Simulation summary

Crystal, Symmetry, System, Method, Remark, ²⁹Si a_iso [MHz], A_dip(²⁹Si) (A∥ = A_iso + 2A_dip) [MHz]
4H-SiC, P63mc, "Si on C's site next to Si on C's site, 4H polytype, charge +1, spin 1/2, on the hexagonal site of C and the hexagonal site of C, about Cs symmetry, nucleus: Si with 3 C at 1.86 to 1.87 Å and 1 Si at 2.22 Å, 2.22 Å from the atom with the most spin, mean of 2 alike", hybrid DFT (HSE06), the isotropic part lacks core polarization, -48.7, -16.0
Si2N2O, Cmc21, "Al on Si's site next to Al on Si's site, charge +1, spin 3/2, about C1 symmetry, nucleus: Si with 1 O at 1.61 Å and 3 N at 1.70 to 1.77 Å, 3.51 Å from the atom with the most spin", DD-PBE0 on HSE06 geometries, the isotropic part lacks core polarization, 9.35, -0.15
β-trisilicon tetranitride, -, "complex formed by an aluminum dopant on a silicon site and a boron dopant on a silicon site, charge -1, spin 1/2, about Cs symmetry, nucleus: Si with 4 N at 1.73 to 1.76 Å, 3.22 Å from the atom with the most spin, mean of 2 alike", hybrid DFT (HSE06), the isotropic part lacks core polarization, 3.66, -0.59
diamond cubic elemental silicon, -, "substitutional silver atom, charge +1, spin 1, about Cs symmetry, nucleus: Si with 3 Si at 2.33 to 2.35 Å and 1 Ag at 2.49 Å, with the most spin", DD-PBE0 on HSE06 geometries, the ground state is unsure; the isotropic part lacks core polarization, -43.1, -17.7